Q: What does HSE06 give for Li3ClF6 (Cmmm, orthorhombic)?
A: The electronic dielectric constant is 2.10, the frequency of the lowest-lying optic mode at the zone centre is -36 cm-1 and the highest zone-centre phonon wavenumber with the longitudinal-optical (LO) correction is 770 cm-1.